At the r2SCAN level, K₂Li₂TiS₄ (potassium lithium titanium sulfide) [P1] shows a median energy of the optical transitions of 5.530 eV.